First-principles data

Compound & System & Method & (100) surface energy γ for the lowest-energy termination at the strontium-rich limit [J/m2] & (100) work function (most stable termination, Sr-rich limit) [eV] \\
\hline
cubic perovskite SrTaO$_{3}$ & face: (1 0 0), rich: Sr & r2SCAN+rVV10 & 0.53 & 1.86 \\